HCO/Co(0001) by rev-vdW-DF2 (remark: this method missed its lab check) => ΔE_f (vs. CH4(g), H2O(g), H2(g)) 1.50 eV
CH3CH2O adsorbed on Ir(111) by RPBE//rev-vdW-DF2 (remark: the same calculation in rev-vdW-DF2 missed its lab check) => ΔE_f (vs. CH4(g), H2O(g), H2(g)) 2.64 eV